Simulation summary

| Formula | Case | Theory | Remark | Specific resistance added to the clean boundary's [fΩ m²] | Specific resistance [fΩ m²] | Mean electron reflection probability [%] | Landauer conductance per area [×10¹⁵ S/m²] |
|---|---|---|---|---|---|---|---|
| hydrogen at a Σ7 (321)[-111] symmetrical tilt grain boundary in body-centered cubic molybdenum | at interstitial sites, 5.38 atoms nm⁻² of solute | LAK + Landauer transport | the same calculation in r2SCAN missed its lab check on pure metals' clean boundaries; may not be converged | 0.053 | 0.855 | 49.5 | 0.5790 |
| Co on the Ru site at the Σ3 (111)[1-10] symmetric tilt grain boundary of CsCl-type RuAl | 6.49 at/nm² of solute | r2SCAN + Landauer transport | this method missed its lab check on pure metals' clean boundaries; the functionals differ widely on the added resistance; what a magnetic solute adds depends strongly on the functional; the functionals differ on the solute's moment; may not be converged | 0.12 | 1.62 | 69.3 | 0.4265 |
| Si impurity in the Σ = 7 (0001) twist grain boundary of hcp ruthenium | substitutional at Ru site, 0.75 solute atoms/nm² | LAK + Landauer transport | the same calculation in r2SCAN missed its lab check on pure metals' clean boundaries; may not be converged | 0.010 | 0.643 | 52.1 | 0.8103 |
| H-doped Σ3 (111)[1-10] coherent twin grain boundary of fcc Cu | at interstitial sites, 3.01 atoms nm⁻² of solute | LAK + Landauer transport | the same calculation in r2SCAN missed its lab check on pure metals' clean boundaries; the solute hardly binds there; the solute's site lies off the boundary plane; may not be converged | 0.0639 | 0.0896 | 9.08 | 1.014 |
| Cu on the Ni site at the Σ3 (112)[1-10] symmetric tilt grain boundary of CsCl-type NiAl | 1.24 at/nm² of solute | r2SCAN + Landauer transport | this method missed its lab check on pure metals' clean boundaries; may not be converged | 0.007 | 0.297 | 23.8 | 0.7987 |
| F solute at the Rh Σ5(210)[001] STGB (fcc) | at interstitial sites, 6.19 atoms nm⁻² of solute | r2SCAN + Landauer transport | this method missed its lab check on pure metals' clean boundaries; the solute changed the boundary's structure; may not be converged | 0.194 | 0.503 | 54.2 | 1.079 |
| cobalt incorporated on the molybdenum sublattice at the [1-10]-axis (112) symmetric tilt grain boundary of C11b-phase MoSi₂ | 4.89 at/nm² of solute | LAK + Landauer transport | the same calculation in r2SCAN missed its lab check on pure metals' clean boundaries; the functionals differ widely on the added resistance; may not be converged; sensitive to the cell, as the crystal has few channels | 2.8 | 19.2 | 69.1 | 0.03597 |
| Co substituting for Si at the Σ11 (113)[1-10] symmetric tilt grain boundary in fluorite CoSi2 | 1.07 solute atoms per nm² | r2SCAN + Landauer transport | this method missed its lab check on pure metals' clean boundaries; what a magnetic solute adds depends strongly on the functional; the functionals differ on the solute's moment; may not be converged | -0.29 | 1.69 | 57.6 | 0.3401 |